DFT results

Fe2O3 (R-3c) by PBE => net magnetization 0.40 μB per atom; vs experiment: Fe2O3 (γ, Fd-3m): saturation moment per atom 0.48 μB (per Fe8/3O4 formula unit)
ordered InSe0.5S0.5 (R3m), P dopant on a S site (site 1 of 2), 1-in-8 replacement by r2SCAN+rVV10 (remark: doubtful: it includes the strain energy of another functional's geometry) => substitution energy E_sub 2.03 eV
ordered Mg0.25Cd0.25Zn0.5O (Cm) by PBE => theoretical max. energy gap near EF 0.842 eV, theoretical ε(lowest unoccupied) − ε(highest occupied) 0.842 eV
ordered Sn0.5Ge0.5 (C2/m), Si dopant on a Ge site, +4.5% equibiaxial strain parallel to (010), Si doping level 10% by PBEsol => lattice constant a 6.406 Å, b 5.104 Å, c 6.282 Å, ⟨d⟩ from the doped site to its 8 NNs 2.900 Å, relative change in mean atomic volume -1.388 %
MnCoNi2 (Pmmm) by LDA (remark: not the ground state; doubtful) => electronic density of states near the Fermi level (within about 0.2 eV) 1.582 states/eV per atom
BaSrF2Cl2 (Imma), Se substituting for Cl (9-fold site), 1 in 8 by PBE => substitution energy E_sub 3.31 eV
NbWS4 (P-6m2), neutral W interstitial, 24-atom supercell, elemental reference states by PBE+D3(BJ) => formation enthalpy 0.18 eV
Mg2ZnO3 (P-3m1), neutral Zn monovacancy, 48-site supercell by PBE+D3 => total magnetic moment per cell 1.975 μB, maximum spin magnetic moment on a single atom 0.259 μB
Nb5Te4 (I4/m), neutral H interstitial, 27-atom host supercell, Nb-rich regime by MACE-MPA-0 (machine-learned potential) => formation enthalpy -0.47 eV
ZrSnS4 (P2/m) by r2SCAN (remark: doubtful: it includes the strain energy of another functional's geometry) => E_form -1.09 eV per atom
SnGe2O6 (C2/c), Bi dopant on a Sn site, 1-in-4 replacement by PBEsol => substitution energy E_sub 2.43 eV
ZnSnO3 (P2/c), Al dopant on a Sn site, 12.5% Al-doped by r2SCAN => theoretical ε(lowest unoccupied) − ε(highest occupied) 0.000 eV
GeSi2O6 (C2) by HSE03 => theoretical max. energy gap near EF 6.198 eV, theoretical ε(lowest unoccupied) − ε(highest occupied) 6.198 eV
Ge2Si(100) slab (I-4m2), 8.0 Å thick hydrogen-passivated film by PBE => E_vac − E_CBM 3.34 eV
SrBi3, (111) film, about 12 Å thick, with Sn for the outermost Bi by PW91 (remark: doubtful) => electronic density of states near the Fermi level (within about 0.2 eV) 0.694 states/eV per atom
La2Al2I (P6_3/mmc) by PBE => electronic density of states near the Fermi level (within about 0.4 eV) 0.459 states/eV per atom
ordered GaTe0.25Se0.5S0.25 (P2/m), 2D sheet, 1 layer thick by PET-OMat-S+D3(BJ) (machine-learned potential) => E_form -0.45 eV per atom
rock-salt NaCl (Fm-3m), (110) surface, 8.1 Å film by PBE => average nearest-neighbor distance 2.728 Å, z_max − z_min of the slab's atomic positions 6.087 Å, minimum nearest-neighbour distance 2.706 Å
pyrochlore In2Mn2O7, neutral Mn interstitial, 44-site supercell by revTPSS => total magnetic moment per cell 27 μB, maximum spin magnetic moment on a single atom 3.651 μB
ordered AlAs0.75P0.25 (P-43m) by HSE06 (remark: doubtful: it includes the strain energy of another functional's geometry) => mixing enthalpy with respect to F-43m AlAs and F-43m AlP 6.414 meV per atom
Sn3SSe2 (P-3m1), (10-10) surface, 3.6 Å film by LAK (remark: doubtful: it includes the strain energy of another functional's geometry) => specific surface energy 0.28 J/m^2
ordered Mg0.25Zn0.375Cd0.375O (Pm) by MACE-MPA-0+D3(BJ) (machine-learned potential) => E_form -1.70 eV per atom
ordered CoGa0.5Al0.5(110) slab (P4/mmm), d_slab = 4.1 Å by SevenNet-l3i5 (machine-learned potential) => specific surface energy 1.57 J/m^2
ordered Mg0.25Cd0.75Se0.5Te0.5(11-20) slab (P3m1), d_slab = 9.0 Å by PBE => valence band maximum below the vacuum level 5.57 eV